PBEsol on HSE06 geometries gives In on Hf's site next to interstitial Cu in monoclinic HfO2 (P21/c) (charge +1, spin 1/2, about C1 symmetry, nucleus: In with 7 O at 2.11 to 2.38 Å and 1 Cu at 2.51 Å, part of the defect, 2.51 Å from the atom with the most spin) an indium-115 quadrupole coupling constant eQV_zz/h of -114 MHz and a net spin within the atom's Voronoi cell of -0.002 electrons.
r2SCAN on HSE06 geometries gives silver incorporated on the indium sublattice in bixbyite indium oxide (charge -1, spin 1/2, on the In site with 6 O at a mean 2.19 Å, about C2 symmetry, nucleus: In with 6 O at 2.14 to 2.24 Å, 3.77 Å from the atom with the most spin, mean of 2 alike) (remark: the sign means little, as η is near 1) an indium-115 quadrupole coupling constant eQV_zz/h of 81.4 MHz.
PBEsol on HSE06 geometries gives Li on Zn's site next to W on In's site in InGaZnO4 (P2/m) (Ga and Zn ordered in rows, charge +1, spin 1/2, on the In site with 6 O at a mean 2.19 Å, about C1 symmetry, nucleus: In with 6 O at 2.13 to 2.29 Å, 3.34 Å from the atom with the most spin) (remark: sensitive to the k-mesh) an indium-115 quadrupole coupling constant eQV_zz/h of 165 MHz and a net spin within the atom's Voronoi cell of 0.027 electrons.